Simulation summary

RPBE run on Sc diffusion along the (11-21)[1-100] symmetric tilt grain boundary in hcp Ru (remark: the same calculation in r2SCAN missed its lab check) finished: energy of substitutional Sc above the most favourable Sc configuration there = 0.00 eV, relative energy of the substitutional Sc–vacancy pair on Ru sites, referenced to the most stable Sc state there = 1.23 eV